DFT results

With r2SCAN, we obtain for Ni4RuAlTe2 in I4/mmm, tetragonal (remark: the magnetic order is undecided) a maximum atomic magnetic moment μ_max of 1.05 Bohr magnetons, a Js of 0.00 T, an abs((N_↑ − N_↓)/(N_↑ + N_↓)) at EF of 0.00 % and a ferromagnetic stabilization energy relative to the lowest competing magnetic order of -2 meV per magnetic atom.